DFT results

Q: What does optB88-vdW//rev-vdW-DF2 give for Co(0001) with adsorbed CH3CHC (remark: the same calculation in rev-vdW-DF2 missed its lab check)?
A: The formation energy ΔE_f with respect to gaseous CH4 and H2 is 2.47 eV.

Task: estimate the r2SCAN+rVV10 result for CO adsorbed on bare Si(100), with buckled dimers (p(2×2)) (coverage 0.85 per nm², intact).
Answer: net Bader charge of the adsorbate -0.42 e and shift in the local vacuum level above the surface upon adsorption -0.09 eV

Q: What does r2SCAN + T-matrix and Boltzmann transport give for a Sn(Zn) center in rhombohedral indium gallium zinc oxide (ZnInGaO4) (R3m) (ordered model, charge +2, no free-carrier scattering, averaged over directions) (remark: this method missed its lab check on dopants that give free carriers; the defect's scattering is probably a little low; the real, disordered material conducts heat much less well)?
A: The defect density required to reduce the lattice thermal conductivity by 10% at room temperature is 7.3e+19 cm^-3.

Task: estimate the HISS result for a Fe(Ge) center in germanium (Ge) (net spin 2 μB at charge 0 and 3 μB at charge -1, in a metastable form at charge -1) (remark: the spin is unsure; may be a broken-symmetry spin state).
Answer: mass-weighted atomic displacement between the relaxed 0 and -1 charge states 2.06 amu^½ Å and maximum atomic displacement between charge states 0 and -1 0.08 Å

Task: estimate the BEEF-vdW on rev-vdW-DF2 geometries result for an ordered monolayer of the thiol C11H25NS (R-SH → RS* + ½ H2, R = 11-aminoundecyl) on adsorbate-free Cu(111) surface (4.55 molecules per nm², 1 per cell) (remark: not checked against measurements; without the metal adatoms that real thiolates bind).
Answer: energy of reaction per attached molecule starting from the unfunctionalised substrate and the gas (negative if downhill) -1.48 eV

Task: estimate the PBEsol on rescaled r2SCAN geometries result for a free-standing (110) slab, 2.32 nm thick, of cubic iridium (Ir) (Fm-3m) (17 atomic layers, 300 K, current along [1-10]) (remark: not checked against measurements).
Answer: width-normalized ballistic conductance at ΔE_F = -0.2 eV 43.4 G₀/nm, width-normalized ballistic conductance at ΔE_F = -0.1 eV 44.9 G₀/nm, width-normalized ballistic conductance at ΔE_F = +0.1 eV 47.5 G₀/nm and width-normalized ballistic conductance at ΔE_F = +0.2 eV 48.4 G₀/nm

Task: estimate the LAK on r2SCAN geometries result for a Ga atom (bonded to 4 O; 3.74 Å from the defect) at interstitial H (charge +1; as a hydroxyl; nearest metals In at 2.5 Å, In at 2.7 Å, Ga at 3.0 Å, In at 3.2 Å and In at 3.3 Å) in amorphous In-Ga-Zn-O (In:Ga:Zn = 1:4:1) (remark: such values missed their lab check; a learned potential made the glass).
Answer: nuclear quadrupole coupling constant C_Q of ⁷¹Ga 24.7 MHz

Task: estimate the r2SCAN+rVV10 result for Mg/Si co-doped rocksalt GaN with 8.33% Mg and 8.33% Si on the cation sites (stress-free, one quasi-random Ga40Mg4Si4N48 cell) (remark: not checked against measurements).
Answer: a-axis lattice constant 4.193 Å

Q: What does ωB97M-V//r2SCAN+rVV10 give for the reaction C6H4N3* + H2O → benzotriazole + OH* at a full inhibitor layer of benzotriazole (bound by benzotriazole + NH2* → C6H4N3* + NH3; 3.4 per nm²) on amorphous Si3N4 with 4.3 NH2 and 4.3 NH per nm² (1.16 nm² cell) (remark: r2SCAN+rVV10 missed its lab check on layers' densities and losses; its edge-sharing tetrahedra may be unusually reactive; one patch of a glass that a learned potential made; the slab has a lower form)?
A: The reaction energy before product desorption, relative to the separated reactants is -0.78 eV, the ΔE_r for non-interacting reactants going to non-interacting products is -0.24 eV and the energy cost of desorbing the volatile by-product is 0.54 eV.

Q: What does ωB97M-V//ωB97X-D3(BJ) give for gaseous LaF (name: lanthanum monofluoride) (remark: spin-contaminated; not a one-electron transition, so may not be a spectrum's first strong band)?
A: The ionization energy without geometry relaxation is 5.56 eV.

Q: What does ωB97M-V/SMD//B3LYP-D4 with no outer waters give for [Co(C3H2O4)2(H2O)2]2- (solvent: water) (octahedral, quartet, ligand bound by 4 carboxyl O; ligand, in any protonation state: malonate)?
A: The net atomic charge of cobalt from intrinsic atomic orbitals is 1.40 e, the mean intrinsic atomic orbital charge per malonate ligand is -1.77 e, the mean IAO fragment charge per aquo ligand is 0.07 e, the partial charge on the most positive H atom from intrinsic atomic orbital analysis is 0.425 e and the net spin population (α − β) on Co is 2.78.

Task: estimate the r2SCAN ΔSCF on r2SCAN+rVV10 geometries result for a surface Ti atom (bonded to 10 Si, and to Ru of the adsorbate; 2.1 Å below the adsorbate-free surface's top heavy atom) beside reacted RuO4 (split into O3Ru (on Si and Ti) and O (on Si and Ti)) on bare C54-TiSi2(001) (coverage 0.64 per nm²) (remark: its lab check passed, but had no case like this; the thin slab distorts; the surface is metastable, as it has a lower form; other products may be lower).
Answer: ΔBE(Ti 2p3/2) vs. the substrate peak 0.34 eV, Ti 2p3/2 initial-state shift vs. the substrate line 0.49 eV and Ti 2p3/2 core-level shift from the substrate line (final-state part only) -0.15 eV

Q: What does scalar-relativistic ωB97M-V give for a single gas-phase pair of neutral H and Hg atoms (lowest electronic state found, head-on collision, by centre-of-mass energy) (remark: not checked against measurements)?
A: The distance of closest approach at 1 eV is 1.319 Å, the distance of closest approach at 3 eV is 1.189 Å, the distance of closest approach at 10 eV is 0.988 Å, the distance of closest approach at 30 eV is 0.778 Å, the distance of closest approach at 100 eV is 0.556 Å and the distance of closest approach at 300 eV is 0.3813 Å.

Task: estimate the HSE06-D3(BJ)//r2SCAN+rVV10 result for the reaction SiCl2(g) → SiCl2* (addition to dangling bonds; the Si atom bridges the two sites) at two neighbouring atoms of a step's edge (bare C and bare C) on stepped 4H-SiC(0001) surface with bilayer steps, H-terminated except at the reaction site (2.62 nm² cell) (remark: r2SCAN+rVV10 missed its lab check on barriers; a lower path may exist; a spin crossing wasn't calculated; other bonds change too).
Answer: ΔE‡ (from the adsorbed state) 0.03 eV, ΔE_TS with reactants at infinite separation as reference -2.71 eV and reverse reaction barrier 0.30 eV

Task: estimate the rev-vdW-DF2 result for the reaction Ru(CH2CHCH2)2(cod)(g) + 3/2 (CH3)3CNH2(g) → Ru(s) + 37/6 CH3CHCH2(g) + 3/2 HCN(g) (cod: 1,5-cyclooctadiene) (remark: this method missed its lab check, putting depositions too far uphill).
Answer: electronic contribution to the reaction energy 3.78 eV, reaction Gibbs energy at 200 °C with all gaseous species at partial pressures of 1 bar -1.68 eV, reaction Gibbs energy at 300 °C with all gaseous species at partial pressures of 1 bar -2.70 eV and reaction Gibbs energy at 400 °C with all gaseous species at partial pressures of 1 bar -3.72 eV

Q: What does ωB97M-V//ωB97X-D3(BJ) give for the gas-phase dissociative ionization e⁻ + Sn(vinyl)2 → Sn(vinyl)⁺ + C2H3 + 2 e⁻ (remark: not checked against measurements)?
A: The thermochemical threshold E_th(0 K) is 9.49 eV.